Formula; Case; Method; Remark; Highest filled level relative to the polar Pca21 phase's (aligned at the anions) [eV]; Lowest empty level relative to the polar Pca21 phase's (aligned at the anions) [eV]
non-polar orthorhombic (Pbcn) HfO2 with Y on 6.25% of the cation sites and compensating vacancies on 1.56% of the O sites, with the dopants filling adjacent cation planes in turn, normal to the polar phase's c axis; stress-free, Hf30Y2O63 cell; HSE06 on r²SCAN+rVV10 geometries; not checked against measurements; -0.36; 0.07
Hf0.5Zr0.5O2:Ho (6.25 cat%) in the monoclinic P21/c phase with compensating V_O on 1.56% of sites; stress-free, one quasi-random Hf15Zr15Ho2O63 cell; HSE06 on r²SCAN+rVV10 geometries; "not checked against measurements; 4f levels left out"; 0.04; 0.40
antipolar orthorhombic (Pbca) HfO2 with Ca on 3.12% of the cation sites and Mo on 3.12% of the cation sites; stress-free, one quasi-random Hf30CaMoO64 cell; HSE06 on r²SCAN+rVV10 geometries; not checked against measurements; -0.12; -0.03
strontium and niobium co-doped HfO2, monoclinic P21/c polymorph, 6.25% and 12.5% of cation sites respectively; stress-free, one quasi-random Hf26Nb4Sr2O64 cell; HSE06 on r²SCAN+rVV10 geometries; not checked against measurements; -0.02; -0.03
antipolar orthorhombic (Pbca) ZrO2 co-doped with 6.25 cat.% Al and 3.12 cat.% W; stress-free, one quasi-random Zr29Al2WO64 cell; HSE06 on r²SCAN+rVV10 geometries; not checked against measurements; -0.07; -0.08
antipolar orthorhombic (Pbca) HfO2 co-doped with 3.12 cat.% Ca and 3.12 cat.% W; stress-free, one quasi-random Hf30CaWO64 cell; HSE06 on r²SCAN+rVV10 geometries; not checked against measurements; -0.12; -0.04
lanthanum and phosphorus co-doped HfO2, monoclinic P21/c polymorph, 6.25% and 6.25% of cation sites respectively; stress-free, one quasi-random Hf28La2P2O64 cell; HSE06 on r²SCAN+rVV10 geometries; "not checked against measurements; the polar phase is strongly distorted"; -0.02; -0.54
tetragonal (P42/nmc) ZrO2 with Al on 12.5% of the cation sites and compensating vacancies on 3.12% of the O sites, with the dopants clustered on neighbouring sites; stress-free, Zr28Al4O62 cell; HSE06 on r²SCAN+rVV10 geometries; not checked against measurements; -0.06; 0.16
Hf0.5Zr0.5O2:Ag (6.25 cat%) in the monoclinic P21/c phase with compensating V_O on 4.69% of sites; stress-free, one quasi-random Hf15Zr15Ag2O61 cell; HSE06 on r²SCAN+rVV10 geometries; not checked against measurements; 0.05; -0.07
antipolar orthorhombic (Pbca) HfO2 co-doped with 6.25 cat.% Ca and 12.5 cat.% Ta; stress-free, one quasi-random Hf26Ta4Ca2O64 cell; HSE06 on r²SCAN+rVV10 geometries; not checked against measurements; 0.13; -0.14
monoclinic (P21/c) ZrO2 with Ca on 6.25% of the cation sites and Nb on 12.5% of the cation sites; stress-free, one quasi-random Zr26Nb4Ca2O64 cell; HSE06 on r²SCAN+rVV10 geometries; not checked against measurements; -0.05; -0.05
antipolar orthorhombic (Pbca) Hf0.5Zr0.5O2 co-doped with 6.25 cat.% Sc and 3.12 cat.% W; stress-free, one quasi-random Zr15Hf14Sc2WO64 cell; HSE06 on r²SCAN+rVV10 geometries; not checked against measurements; -0.13; -0.11
orthorhombic HfO2 (Pbcn, nonpolar) with cation substitution levels of 12.5% Al and 6.25% Si and a compensating O-site vacancy fraction of 3.12%; stress-free, one quasi-random Hf26Al4Si2O62 cell; HSE06 on r²SCAN+rVV10 geometries; not checked against measurements; -0.04; 0.23
tetragonal (P42/nmc) ZrO2 with Y on 6.25% of the cation sites and Cl on 3.12% of the anion sites; stress-free, one quasi-random Zr30Y2O62Cl2 cell; HSE06 on r²SCAN+rVV10 geometries; not checked against measurements; 0.32; 0.09
Hf0.5Zr0.5O2 in the monoclinic P21/c phase with cation-site fractions of 3.12% Al and 3.12% Gd and a compensating O-site vacancy fraction of 1.56%; stress-free, one quasi-random Hf15Zr15AlGdO63 cell; HSE06 on r²SCAN+rVV10 geometries; "not checked against measurements; 4f levels left out"; -0.03; 0.10
non-polar Pbcn phase of HfO2 with 6.25% of the cations replaced by Ba and 6.25% by W; stress-free, one quasi-random Hf28Ba2W2O64 cell; HSE06 on r²SCAN+rVV10 geometries; not checked against measurements; -0.27; 0.26